{"compound": "rhombohedral NiCl₂(0001) with a cubic ThTe(111) overlayer", "method": "r2SCAN+rVV10 with HSE06 band edges", "remark": "this method failed a lab check: a barrier's change between two metals on one substrate", "electron Schottky barrier [eV]": 1.18, "hole Schottky barrier [eV]": 3.05}